Formula & System & Functional & Remark & Mean cation Bader charge q_Bader in cation plane 13 [e] & Mean cation Bader charge q_Bader in cation plane 14 [e] & Mean cation Bader charge q_Bader in cation plane 15 [e] & Mean cation Bader charge q_Bader in cation plane 16 [e] & Mean cation Bader charge q_Bader in cation plane 17 [e] \\
\hline
tetragonal P4mm BaTiO3(001) ferroelectric capacitor with Pt(001) electrodes under short-circuit boundary conditions & 17 cation planes thick, ending in BaO, fcc Pt strained to fit the film, abrupt single-domain model, with La in place of all the outermost cations at its top interface, polarized away from the top interface, planes counted from the interface that the polarization points away from & r2SCAN+rVV10 & not checked against measurements & 1.56 & 2.28 & 1.57 & 2.27 & 1.54 \\